Crystal  Space group  Case  Theory  Remark  Specific surface energy [J/m2]  observed
ordered Ta$_{1.5}$Nb$_{1.5}$VIr$_{4}$Ge$_{4}$  Pmm2, #25  (013)-oriented surface  r²SCAN  may be polar  2.25  -
Ti$_{3}$Mo$_{4}$C$_{7}$  R-3m, #166  (01-15)-oriented surface  r²SCAN  -  2.86  -
Na$_{2}$CaTi$_{3}$W$_{3}$FeCo$_{5}$As$_{9}$  Cm, #8  (001)-oriented surface, spin polarization neglected  r²SCAN  may be polar  0.82  -
YMnCo$_{4}$  F-43m, #216  (110)-oriented surface  r²SCAN  -  1.87  -
Nb$_{3}$MoC$_{4}$  Pm-3m, #221  (310)-oriented surface  r²SCAN  -  1.89  -
TaIrAl  Cmcm, #63  (021)-oriented surface  r²SCAN  -  2.36  -
AgGaSi$_{2}$As$_{4}$  I-4, #82  (102)-oriented surface  r²SCAN  -  0.62  -
Sc$_{2}$PtB$_{3}$C$_{3}$Bi  R3, #146  (01-15)-oriented surface  r²SCAN  -  1.55  -
ZnFeO(PO$_{4}$)  Cc, #9  (010)-oriented surface  r2SCAN+U  perhaps lowered by a distortion  1.01  -
Sr$_{3}$LaCu$_{2}$Al$_{2}$O$_{10}$  P2$_{1}$, #4  (100)-oriented surface  r²SCAN  -  1.25  -
Fe$_{2}$Co$_{7}$Al$_{2}$B$_{8}$  I-4m2, #119  (114)-oriented surface  r²SCAN  -  2.19  -
CuFe$_{2}$InSe$_{4}$  I-42m, #121  (110)-oriented surface  r²SCAN  -  0.40  -
ordered Hf$_{0.5}$Zr$_{0.5}$Au$_{2}$  P4/mmm, #123  (110)-oriented surface  r²SCAN  -  1.20  -
tolovkite (IrSbS)  -  (201)-oriented surface  r2SCAN+D4  -  1.76  -
BPH4  Pmn21  (001) surface  r2SCAN+rVV10  may be polar  0.22  -
SrHgZn$_{4}$  P-6m2, #187  (10-11)-oriented surface  r²SCAN  -  0.85  -
B$_{2}$O$_{3}$  Pbcn, #60  (120)-oriented surface  r²SCAN  -  0.59  B2O3 (phase not stated): mean surface energy 0.096 J/m² (solid)
ordered TlGa$_{0.5}$Al$_{0.5}$Te$_{2}$  I-42m, #121  (110)-oriented surface  r2SCAN+rVV10  -  0.30  -
RbBaSb  Pnma, #62  (001)-oriented surface  r²SCAN  -  0.36  -
CaLa$_{2}$Se$_{4}$  I-42d, #122  (211)-oriented surface  r²SCAN  -  0.63  -
MgGa2Se4  I-4  (102) surface  r2SCAN+rVV10  -  0.67  -
PtTe$_{5}$  P2$_{1}$/m, #11  (103)-oriented surface  r2SCAN+rVV10  perhaps lowered by a distortion  0.26  -
Pd$_{5}$Cu$_{2}$In$_{2}$  P4$_{2}$/mnm, #136  (201)-oriented surface  r²SCAN  -  1.41  -
Ag$_{3}$TaS$_{4}$  Pnma, #62  (100)-oriented surface  r2SCAN+rVV10  -  0.24  -